Calculated properties

At the PBEsol level, Ra4Sr2Se5S (space group C2/m) shows an isotropic shear modulus μ (Hill approximation) of 22.59 GPa, a Hill Young's modulus E_H of 57.02 GPa, a maximum zone-centre phonon frequency ω_max of the modelled cell of 184.8 cm-1, an enthalpy of mixing ΔH_mix from the Immm end members Ra₂SrS₃ and Ra₂SrSe₃ of 3.641 meV/atom, a Poisson's ratio from the Hill-averaged bulk and shear moduli of 0.262 and a longitudinal wave velocity of the polycrystalline aggregate of 3.431 km s⁻¹. At the SevenNet-l3i5 (machine-learned potential) level, NiV₂Si (space group P4/mmm) (remark: doubtful: the cell is unstable against strain in DFT) shows an isotropic shear modulus μ (Hill approximation) of 59.80 GPa, a Hill Young's modulus E_H of 163.3 GPa, an elastic stiffness constant C11 of 242.2 GPa, an elastic stiffness constant C12 of 198.3 GPa, an elastic stiffness constant C13 of 158.5 GPa and an elastic stiffness constant C33 of 306.0 GPa. According to MACE-MPA-0 (machine-learned potential), Al₄CuNiIr₂ (space group Cmmm) has an isotropic shear modulus μ (Hill approximation) of 79.07 GPa, a Hill Young's modulus E_H of 208.7 GPa, a Poisson's ratio from the Hill-averaged bulk and shear moduli of 0.320, a longitudinal wave velocity of the polycrystalline aggregate of 5.542 km s⁻¹, a transverse acoustic velocity v_T in polycrystalline form of 2.853 km s⁻¹ and a Debye temperature (elastic) of 403.2 K. According to PET-OMAD-S (machine-learned potential), Hg4LaCd (space group P4/mmm) has an isotropic shear modulus μ (Hill approximation) of 6.19 GPa, a Hill Young's modulus E_H of 17.84 GPa, an elastic stiffness constant C11 of 50.75 GPa, an elastic stiffness constant C12 of 47.28 GPa, an elastic stiffness constant C13 of 50.61 GPa and an elastic stiffness constant C33 of 83.99 GPa. At the PET-OMat-S (machine-learned potential) level, In₄HgP₄Se (space group R3m) shows an isotropic shear modulus μ (Hill approximation) of 26.38 GPa, a Hill Young's modulus E_H of 68.19 GPa, an elastic stiffness constant C11 of 95.18 GPa, an elastic stiffness constant C12 of 35.39 GPa, an elastic stiffness constant C13 of 30.81 GPa and an elastic stiffness constant C33 of 108.2 GPa. According to MACE-MPA-0 (machine-learned potential), ZnAu₂Ti (space group P4/mmm) has an isotropic shear modulus μ (Hill approximation) of 38.92 GPa, a Hill Young's modulus E_H of 105.4 GPa, an elastic stiffness constant C11 of 137.7 GPa, an elastic stiffness constant C12 of 101.3 GPa, an elastic stiffness constant C13 of 114.4 GPa and an elastic stiffness constant C33 of 171.3 GPa. According to PBEsol, VKTe₃ (space group C222₁) has an isotropic shear modulus μ (Hill approximation) of 10.16 GPa, a Hill Young's modulus E_H of 26.71 GPa, a Poisson's ratio from the Hill-averaged bulk and shear moduli of 0.314, a longitudinal wave velocity of the polycrystalline aggregate of 2.651 km s⁻¹, a transverse acoustic velocity v_T in polycrystalline form of 1.380 km s⁻¹ and a Debye temperature (elastic) of 148.9 K. At the PET-MAD-S 1.6 (machine-learned potential) level, In3Ga3AlAs7 (space group R3m) shows an isotropic shear modulus μ (Hill approximation) of 32.06 GPa, a Hill Young's modulus E_H of 81.58 GPa, an elastic stiffness constant C11 of 106.5 GPa, an elastic stiffness constant C12 of 37.94 GPa, an elastic stiffness constant C13 of 31.97 GPa and an elastic stiffness constant C33 of 121.3 GPa. According to MACE-MPA-0 (machine-learned potential), Ag₂Ti₂C (space group R3̄m) has an isotropic shear modulus μ (Hill approximation) of 42.30 GPa, a Hill Young's modulus E_H of 111.8 GPa, an elastic stiffness constant C11 of 190.0 GPa, an elastic stiffness constant C12 of 71.77 GPa, an elastic stiffness constant C13 of 70.30 GPa and an elastic stiffness constant C33 of 141.2 GPa. According to PET-OMat-S (machine-learned potential), AlYC (space group Cmcm) has an isotropic shear modulus μ (Hill approximation) of 72.63 GPa, a Hill Young's modulus E_H of 173.7 GPa, a Poisson's ratio from the Hill-averaged bulk and shear moduli of 0.196, a longitudinal wave velocity of the polycrystalline aggregate of 6.673 km s⁻¹, a transverse acoustic velocity v_T in polycrystalline form of 4.105 km s⁻¹ and a Debye temperature (elastic) of 530.5 K. According to MACE-MPA-0 (machine-learned potential), ordered Ta₀.₅Nb₁.₅Ni (space group Fmm2) has an isotropic shear modulus μ (Hill approximation) of 52.16 GPa, a Hill Young's modulus E_H of 144.2 GPa, a maximum zone-centre phonon frequency ω_max of the modelled cell of 249.9 cm-1, an enthalpy of mixing ΔH_mix from the I4/mcm end members Ta₂Ni and Nb₂Ni of -3.813 meV/atom, a Poisson's ratio from the Hill-averaged bulk and shear moduli of 0.383 and a longitudinal wave velocity of the polycrystalline aggregate of 5.233 km s⁻¹. According to PBEsol, SnZn₂SiSbAs₃ (space group P1) has an isotropic shear modulus μ (Hill approximation) of 34.06 GPa, a Hill Young's modulus E_H of 86.49 GPa, a Poisson's ratio from the Hill-averaged bulk and shear moduli of 0.270, a longitudinal wave velocity of the polycrystalline aggregate of 4.516 km s⁻¹ and a transverse acoustic velocity v_T in polycrystalline form of 2.537 km s⁻¹.